Crystal & Symmetry & System & Method & Calculated band-gap energy [eV] \\
\hline
SnGeSe$_2$ & Pmn2$_1$ & Pm order with 100% unlike pairs & rev-vdW-DF2 & 0.42 \\
CrFeCoNi & Pmm2 & - & vdW-DF-cx & 0.00 \\